PBEsol run on SrPtSb (space group P-6m2), neutral Sb vacancy, under +0.75% of biaxial strain in the (0001) plane (on the ordered crystal's own axes), 24-atom cell finished: mean outward shift of the defect site's first shell of neighbours = 0.189 Å, largest shift of a host atom = 0.189 Å
r2SCAN run on monoclinic As3 B2 Ga1 (space group Cm, monoclinic), neutral B vacancy defect, 30-atom supercell finished: mean outward shift of the defect site's first shell of neighbours = -0.034 Å, largest shift of a host atom = 0.164 Å
PBEsol run on rhombohedral C1 N1 Nb1 Ta1 (space group R3m, rhombohedral), neutral Nb vacancy defect, 28-atom supercell finished: mean outward shift of the defect site's first shell of neighbours = 0.039 Å, largest shift of a host atom = 0.136 Å
LDA run on trigonal Ag1 Ga1 O2 (space group P3m1, trigonal), neutral Ga on the Ag site, 36-atom supercell finished: mean outward shift of the defect site's first shell of neighbours = -0.308 Å, largest shift of a host atom = 0.530 Å
PBE run on tetragonal Al5 Cu1 Mo1 W1 (space group P4/mmm, tetragonal), neutral Mo on the Al site (next to 8 Al and 4 W), 32-atom supercell finished: mean outward shift of the defect site's first shell of neighbours = 0.000 Å, largest shift of a host atom = 0.035 Å
PBEsol run on tetragonal Hf1 O8 Si2 Zr1 (space group I-4m2, tetragonal), neutral Si vacancy defect (site 1 of 2), 36-atom supercell finished: mean outward shift of the defect site's first shell of neighbours = 0.045 Å, largest shift of a host atom = 0.086 Å
r2SCAN run on Mg3Zn3S5Se (space group P3m1), neutral Zn-on-Mg antisite (site 3 of 3), 36-atom cell finished: mean outward shift of the defect site's first shell of neighbours = -0.076 Å, largest shift of a host atom = 0.082 Å
PBEsol run on tetragonal Ba1 O6 Sr1 Ti2 (space group I4mm, tetragonal), neutral Ti vacancy defect, 30-atom supercell finished: mean outward shift of the defect site's first shell of neighbours = 0.110 Å, largest shift of a host atom = 0.214 Å
PBEsol run on rhombohedral Ba2 Cl1 Cu1 O2 (space group R-3m, rhombohedral), neutral Cl vacancy defect, 24-atom supercell finished: mean outward shift of the defect site's first shell of neighbours = 0.004 Å, largest shift of a host atom = 0.005 Å
PBEsol run on TiN (space group P63/mmc), neutral N vacancy, 36-atom cell finished: mean outward shift of the defect site's first shell of neighbours = 0.056 Å, largest shift of a host atom = 0.117 Å
PBEsol run on rutile SnO₂ (space group P4₂/mnm, tetragonal), neutral O vacancy defect, 24-atom supercell finished: mean outward shift of the defect site's first shell of neighbours = -0.060 Å, largest shift of a host atom = 0.077 Å
PBE run on Mg2SnGeO6 (space group R3), neutral Sn vacancy, 40-atom cell finished: mean outward shift of the defect site's first shell of neighbours = 0.192 Å, largest shift of a host atom = 0.324 Å
r2SCAN run on monoclinic Al1 Ga1 N2 (space group Cm, monoclinic), neutral Ga vacancy defect (site 1 of 3), 36-atom supercell finished: mean outward shift of the defect site's first shell of neighbours = 0.156 Å, largest shift of a host atom = 0.192 Å
PBE run on monoclinic Ga4 In1 P4 Sb1 (space group Cm, monoclinic), neutral In on the P site (site 2 of 4), 30-atom supercell finished: mean outward shift of the defect site's first shell of neighbours = 0.160 Å, largest shift of a host atom = 0.174 Å
PBE run on cubic Al1 Fe3 (space group Fm-3m, cubic), neutral Al vacancy defect, 32-atom supercell finished: mean outward shift of the defect site's first shell of neighbours = -0.208 Å, largest shift of a host atom = 0.208 Å
PBE+D3(BJ) run on hexagonal In1 Te1 (space group P6₃/mmc, hexagonal), neutral Te on the In site, 32-atom supercell finished: mean outward shift of the defect site's first shell of neighbours = 0.323 Å, largest shift of a host atom = 1.742 Å